We ran HSE06 on tetragonal (P42/nmc) ZrO2 with Y on 3.12% of the cation sites, Ga on 3.12% of the cation sites and compensating vacancies on 1.56% of the O sites (stress-free, one quasi-random Zr30YGaO63 cell) (remark: not checked against measurements) and found that its short lattice constant of the pseudocubic cell is 5.079 Å, its intermediate-length cell edge in the pseudocubic setting is 5.083 Å and its longest edge of the pseudocubic cell is 5.189 Å.
When t-phase ZrO$_2$ (P42/nmc) with 12.5% Er (cation-site basis) and 3.12% compensating O vacancies (O-site basis) (relaxed lattice parameters and positions (zero stress), one Zr$_{28}$Er$_4$O$_{62}$ SQS, no configurational averaging) is calculated with r2SCAN (remark: not checked against measurements), the short lattice constant of the pseudocubic cell is 5.134 Å, the intermediate-length cell edge in the pseudocubic setting is 5.135 Å and the longest edge of the pseudocubic cell is 5.171 Å.
We ran PBEsol on scandium-doped ZrO$_2$, monoclinic P21/c polymorph, 6.25% cation-site substitution, 1.56% of O sites vacant as compensation (relaxed lattice parameters and positions (zero stress), one Zr$_{30}$Sc$_2$O$_{63}$ SQS, no configurational averaging) (remark: not checked against measurements) and found that its short lattice constant of the pseudocubic cell is 5.134 Å, its intermediate-length cell edge in the pseudocubic setting is 5.198 Å and its longest edge of the pseudocubic cell is 5.296 Å.
We ran PBEsol on antipolar orthorhombic Pbca HfO$_2$ with an uncompensated oxygen-vacancy concentration of 3.12% of O sites (Hf$_{32}$O$_{62}$ supercell, zero stress) (remark: not checked against measurements) and found that its short lattice constant of the pseudocubic cell is 4.988 Å, its intermediate-length cell edge in the pseudocubic setting is 5.026 Å and its longest edge of the pseudocubic cell is 5.219 Å.
When monoclinic (P21/c) HfO2 with Al on 6.25% of the cation sites and Nb on 6.25% of the cation sites (clamped to the polar phase's (001) plane at +2% biaxial strain, in its own lowest orientation, one quasi-random Hf28Al2Nb2O64 cell) is calculated with r2SCAN (remark: not checked against measurements), the short lattice constant of the pseudocubic cell is 5.086 Å, the intermediate-length cell edge in the pseudocubic setting is 5.091 Å and the longest edge of the pseudocubic cell is 5.362 Å.
We ran LDA on t-phase Hf$_{0.5}$Zr$_{0.5}$O$_2$ (P42/nmc) with 6.25% Ga (cation-site basis) and 1.56% compensating O vacancies (O-site basis) (coherent with the (111) plane of the polar phase at +2% biaxial strain, in its own most stable orientation, one SQS supercell (Hf$_{15}$Zr$_{15}$Ga$_2$O$_{63}$)) (remark: not checked against measurements; the tetragonal cell is distorted, and is tetragonal only on average) and found that its short lattice constant of the pseudocubic cell is 5.036 Å, its intermediate-length cell edge in the pseudocubic setting is 5.038 Å and its longest edge of the pseudocubic cell is 5.164 Å.
When monoclinic (P21/c) Hf0.5Zr0.5O2 with Al on 6.25% of the cation sites and compensating vacancies on 1.56% of the O sites (clamped to the polar phase's (001) plane at -1% biaxial strain, in its own lowest orientation, one quasi-random Hf15Zr15Al2O63 cell) is calculated with r2SCAN+rVV10 (remark: not checked against measurements), the short lattice constant of the pseudocubic cell is 4.969 Å, the intermediate-length cell edge in the pseudocubic setting is 5.188 Å and the longest edge of the pseudocubic cell is 5.297 Å.
When antipolar orthorhombic (Pbca) ZrO2 with N on 3.12% of the anion sites and compensating vacancies on 1.56% of the O sites (stress-free, Zr32O61N2 cell) is calculated with r2SCAN (remark: not checked against measurements), the short lattice constant of the pseudocubic cell is 5.052 Å, the intermediate-length cell edge in the pseudocubic setting is 5.118 Å and the longest edge of the pseudocubic cell is 5.266 Å.
We ran r2SCAN+rVV10 on t-phase HfO$_2$ (P42/nmc) with 6.25% Gd (cation-site basis) and 1.56% compensating O vacancies (O-site basis) (coherent with the (111) plane of the polar phase at -3% biaxial strain, in its own most stable orientation, one SQS supercell (Hf$_{30}$Gd$_2$O$_{63}$)) (remark: not checked against measurements; the tetragonal cell is distorted, and is tetragonal only on average) and found that its short lattice constant of the pseudocubic cell is 5.104 Å, its intermediate-length cell edge in the pseudocubic setting is 5.127 Å and its longest edge of the pseudocubic cell is 5.260 Å.
We ran LDA on monoclinic P21/c HfO$_2$ co-doped with Gd (3.12%) and Ta (3.12%) on the cation sublattice (relaxed lattice parameters and positions (zero stress), one Hf$_{30}$GdTaO$_{64}$ SQS, no configurational averaging) (remark: not checked against measurements) and found that its short lattice constant of the pseudocubic cell is 5.056 Å, its intermediate-length cell edge in the pseudocubic setting is 5.149 Å and its longest edge of the pseudocubic cell is 5.218 Å.
We ran r2SCAN+rVV10 on yttrium-doped ZrO$_2$, monoclinic P21/c polymorph, 6.25% cation-site substitution, 1.56% of O sites vacant as compensation (coherent with the (001) plane of the polar phase at -1% biaxial strain, in its own most stable orientation, one SQS supercell (Zr$_{30}$Y$_2$O$_{63}$)) (remark: not checked against measurements) and found that its short lattice constant of the pseudocubic cell is 5.026 Å, its intermediate-length cell edge in the pseudocubic setting is 5.228 Å and its longest edge of the pseudocubic cell is 5.352 Å.
When antipolar orthorhombic (Pbca) Hf0.5Zr0.5O2 with Ti on 9.38% of the cation sites (stress-free, one quasi-random Zr15Hf14Ti3O64 cell) is calculated with PBEsol (remark: not checked against measurements), the short lattice constant of the pseudocubic cell is 4.977 Å, the intermediate-length cell edge in the pseudocubic setting is 5.037 Å and the longest edge of the pseudocubic cell is 5.208 Å.
We ran LDA on monoclinic (P21/c) HfO2 with Pr on 6.25% of the cation sites and compensating vacancies on 1.56% of the O sites (stress-free, one quasi-random Hf30Pr2O63 cell) (remark: not checked against measurements) and found that its short lattice constant of the pseudocubic cell is 5.072 Å, its intermediate-length cell edge in the pseudocubic setting is 5.178 Å and its longest edge of the pseudocubic cell is 5.226 Å.
We ran r2SCAN+rVV10 on tetragonal (P42/nmc) HfO2 with Al on 6.25% of the cation sites and compensating vacancies on 1.56% of the O sites (clamped to the polar phase's (001) plane at -3% biaxial strain, in its own lowest orientation, one quasi-random Hf30Al2O63 cell) (remark: not checked against measurements; the tetragonal cell is distorted, and is tetragonal only on average) and found that its short lattice constant of the pseudocubic cell is 4.848 Å, its intermediate-length cell edge in the pseudocubic setting is 5.066 Å and its longest edge of the pseudocubic cell is 5.234 Å.
When t-phase HfO$_2$ (P42/nmc) with 18.8% Y (cation-site basis) and 4.69% compensating O vacancies (O-site basis) (relaxed lattice parameters and positions (zero stress), one Hf$_{26}$Y$_6$O$_{61}$ SQS, no configurational averaging) is calculated with PBEsol (remark: the tetragonal cell is distorted, and is tetragonal only on average; nearer to cubic than to tetragonal), the short lattice constant of the pseudocubic cell is 5.101 Å, the intermediate-length cell edge in the pseudocubic setting is 5.111 Å and the longest edge of the pseudocubic cell is 5.133 Å.
When tetragonal (P42/nmc) Hf0.5Zr0.5O2 with Ga on 3.12% of the cation sites, Sc on 3.12% of the cation sites and compensating vacancies on 1.56% of the O sites (stress-free, one quasi-random Hf15Zr15GaScO63 cell) is calculated with r2SCAN+rVV10 (remark: not checked against measurements), the short lattice constant of the pseudocubic cell is 5.061 Å, the intermediate-length cell edge in the pseudocubic setting is 5.071 Å and the longest edge of the pseudocubic cell is 5.173 Å.